{"formula": "BaCdPbO4", "sg": "I4mm, No. 107", "xc": "DFT-PBEsol", "remark": "doubtful: it includes the strain energy of another functional's geometry", "ΔH_mix relative to Ba2PbO4 (I4/mmm) and Cd2PbO4 (I4/mmm) [meV atom⁻¹]": 30.99}